Calculated properties

cadmium diarsenide (CdAs$_2$) (P4$_1$2$_1$2), (001) surface, film thickness 10.3 Å / WC (remark: doubtful: it includes the strain energy of another functional's geometry) / surface energy per unit area: 0.32 J/m2
Au3O4 (P21/c), (010) surface, 13.6 Å film / r²SCAN / surface energy per unit area: 0.91 J/m2